Computed values

Sc4TeSe5 (space group C2) by OFR2 (remark: doubtful) → electron band mass 1.24 m0
ordered SeIBr0.25Cl0.75 (space group P1, No. 1) by LDA (remark: doubtful) → electron band mass 0.46 m0